DFT results

With DFT-r2SCAN, we obtain for ZnPtSr (P4/nmm, no. 129) a shortest Pt–Zn bond length of 2.60 Å and a shortest Sr–Pt bond length of 3.25 Å.
With DFT-r2SCAN, we obtain for V9Ta4 (R-3m, no. 166) a shear modulus of 50.3 GPa, a tensile modulus of 139 GPa, a Poisson's ratio of 0.38, a density of 10.1 g/cm3, a bulk modulus B of 196 GPa and a universal anisotropy factor A_U of 0.05.
Calculations on Cs2PuI2Br4 (I4/mmm) with r2SCAN+rVV10 yield a net magnetic moment μ of 0.00 μB per atom.
Calculations on FeTi6N4 (Cmcm) with DFT-r2SCAN yield a resistivity–mean free path product along the worst axis of 21.9 ×10⁻¹⁶ Ω m².
With DFT-r2SCAN, we obtain for SmPdGa (Pnma) an unscreened plasma frequency of 3.41 eV, a Fermi velocity v_F (rms) of 3.98 ×10⁵ m/s, an interconnect figure of merit ρλ of 18.2 ×10⁻¹⁶ Ω m², an ω_p,min of 2.79 eV, a plasma frequency along the direction where it is highest of 3.80 eV and a ρλ along the most favorable axis of 14.9 ×10⁻¹⁶ Ω m².
With DFT-r2SCAN, we obtain for LiClO4·H2O (C2/c) an energy above the ground-state hull of 34 meV/atom, a cohesive energy of the solid of 3.21 eV/atom and a density of 2.28 g/cm3.
Calculations on CrMn3Te4 (P-3m1, no. 164) with DFT-r2SCAN yield an average net Bader charge per Mn atom of 0.99 e, an average net Bader charge per Cr atom of 0.95 e and an average net Bader charge per Te atom of -0.98 e.
With DFT-r2SCAN, we obtain for LaFeCo2 (R-3m) an interband contribution to ε_2 at 0.5 eV of 73, an interband contribution to ε_2 at 0.75 eV of 45, an interband contribution to ε_2 at 1 eV of 32, an interband contribution to ε_2 at 1.25 eV of 27, an interband contribution to ε_2 at 1.5 eV of 25 and an interband contribution to ε_2 at 2 eV of 21.
With DFT-r2SCAN, we obtain for TlK4F5 (I4/m, no. 87) a principal component of the electric field gradient at the potassium site of -0.45 ×10²¹ V/m², an EFG asymmetry (K) of 0.14, a magnitude of e²qQ/h at the K site of 0.661 MHz, a frequency of the uppermost K NQR line of 0.331 MHz, a principal component of the electric field gradient at the thallium site of -3.51 ×10²¹ V/m² and an EFG asymmetry (Tl) of 0.00.
With DFT-r2SCAN, we obtain for GaPt4Mn3 (I4/mmm, no. 139) a bulk modulus of 185 GPa.
With r2SCAN+U, we obtain for MoCrRbF6 (C2/c, no. 15) a mean Cr spin magnetic moment including the spin polarization it induces of 4 Bohr magnetons and a mean Mo spin magnetic moment including the spin polarization it induces of 3 Bohr magnetons.
Calculations on Zr3Mn (P4/mmm) with DFT-r2SCAN yield a Zr-4d N(E_F) per eV per Zr atom of 0.92 and a Mn-3d N(E_F) per eV per Mn atom of 0.50.
With DFT-r2SCAN, we obtain for K2Na2P4O12·2H2O (P-1, no. 2) a bulk modulus of 28 GPa.
With DFT-r2SCAN, we obtain for Co4Ni7Pt (P-1) a magnitude of m_s(Co) with SOC of 2.03 Bohr magnetons, a magnitude of m_s(Ni) with SOC of 0.78 Bohr magnetons, a magnitude of m_s(Pt) with SOC of 0.34 Bohr magnetons and a net spin magnetic moment including spin–orbit interaction of 12.88 μB per formula unit.
With DFT-r2SCAN, we obtain for PuRb6O6 (R-3, no. 148) a calculated VBM–CBM gap of 0.93 eV.
With r2SCAN+rVV10 shifted to the HSE06 gap, we obtain for GdK3Br3Cl3 (R3, no. 146) an ordinary refractive index at 589 nm of 1.61 and a c-axis refractive index at 589 nm of 1.60.
Calculations on Sc5Se8 (C2/m, no. 12) with r2SCAN+rVV10 yield a Sc-3d N(E_F) per eV per Sc atom of 0.087 and a Se-4p N(E_F) per eV per Se atom of 0.52.
With DFT-r2SCAN, we obtain for Rh2MgSc3 (P4/mmm, no. 123) a R at λ = 450 nm of 35 %, a R at λ = 550 nm of 45 %, a R at λ = 633 nm of 54 % and a R at λ = 650 nm of 54 %.
With DFT-r2SCAN, we obtain for SnFeCu2S4 (P-42m, no. 111) a magnitude of m_s(Fe) with SOC of 3.21 Bohr magnetons.
With DFT-r2SCAN, we obtain for V2Ca2BaO8 (R-3, no. 148) an energy above the ground-state hull of 0.0 meV/atom, a cohesive energy of the solid of 6.06 eV/atom and a density of 4.19 g/cm3.
Calculations on Al4AuCo3 (P4/mmm, no. 123) with DFT-r2SCAN yield an unscreened plasma frequency of 5.60 eV, a Fermi velocity v_F (rms) of 8.13 ×10⁵ m/s, an interconnect figure of merit ρλ of 13.4 ×10⁻¹⁶ Ω m², an ω_p,min of 5.39 eV, a plasma frequency along the direction where it is highest of 5.70 eV and a ρλ along the most favorable axis of 12.9 ×10⁻¹⁶ Ω m².
Calculations on Au4AgBa8 (C2/m, no. 12) with DFT-r2SCAN yield a number of 5p electrons per barium atom in filled states of 6.0, a DOS-weighted average of E − E_F over occupied Ba 5p states of -14.55 eV, a number of 4d electrons per silver atom in filled states of 9.9, a DOS-weighted average of E − E_F over occupied Ag 4d states of -4.50 eV, a number of 5d electrons per gold atom in filled states of 9.8 and a DOS-weighted average of E − E_F over occupied Au 5d states of -4.80 eV.
With DFT-r2SCAN, we obtain for AmGdBa2O6 (Fm-3m, no. 225) an atomic volume of 16.6 Å³ per atom.
With DFT-r2SCAN, we obtain for TiCuAuZn (F-43m) an unscreened plasma frequency of 3.78 eV, a Fermi velocity v_F (rms) of 4.30 ×10⁵ m/s and an interconnect figure of merit ρλ of 15.6 ×10⁻¹⁶ Ω m².
With r2SCAN+rVV10, we obtain for Ca2InSbAs (P21/m) a density of states at the Fermi level of 0.16 per eV per atom.
Calculations on SnZn4Rh5 (P4/mmm, no. 123) with DFT-r2SCAN yield a R at λ = 450 nm of 51 %, a R at λ = 550 nm of 54 %, a R at λ = 633 nm of 54 % and a R at λ = 650 nm of 54 %.
With DFT-HSE06, we obtain for SbO5P (P2_12_12_1, no. 19) a calculated E_g^dir of 4.65 eV, a calculated band gap with SOC of 4.66 eV and a calculated minimum vertical band gap in the presence of SOC of 4.66 eV.
Calculations on AuSiF6 (P-1) with DFT-r2SCAN yield an elastic constant C45 of 5.3 GPa, an elastic constant C46 of 6.7 GPa and an elastic constant C56 of 15.1 GPa.
Calculations on InMnSr2Se5 (Cmc2_1, no. 36) with r2SCAN+rVV10 yield an average atomic basin volume of strontium from Bader analysis of 19.5 Å3, an average atomic basin volume of manganese from Bader analysis of 12.7 Å3, an average atomic basin volume of indium from Bader analysis of 19.4 Å3 and an average atomic basin volume of selenium from Bader analysis of 33.5 Å3.
With r2SCAN+rVV10, we obtain for NaTlBr3 (C2/c) an average net Bader charge per Na atom of 0.89 e, an average net Bader charge per Tl atom of 0.92 e and an average net Bader charge per Br atom of -0.60 e.
Calculations on AuAg2AsS4 (I-4, no. 82) with DFT-r2SCAN yield a r2SCAN E_g w/o SOC of 0.26 eV.
With r2SCAN+U shifted to the HSE06 gap, we obtain for Mn3K2F8 (C2/m, no. 12) a n_∞ of 1.42, a high-frequency dielectric constant of 2.00, a refractive index at 589 nm of 1.42, a birefringence in the long-wavelength limit of 0.014, a birefringence at a wavelength of 589 nm of 0.015 and an Abbe number of 76.